Computed values

When a Zn atom (bonded to 5 O; 2.01 Å from the defect) at an O vacancy (charge +2; the missing O was bonded to 2 In and 2 Zn; nearest metals Zn at 2.0 Å, In at 2.2 Å, In at 2.5 Å, Zn at 2.6 Å and Ga at 3.1 Å) in InGaZnO4 in the amorphous phase is calculated with HSE06 on r2SCAN geometries (remark: such values missed their lab check; a learned potential made the glass; includes a lasting rearrangement of the glass; the sign means little, as η is near 1), the QCC C_Q for Zn-67 is -21.5 MHz.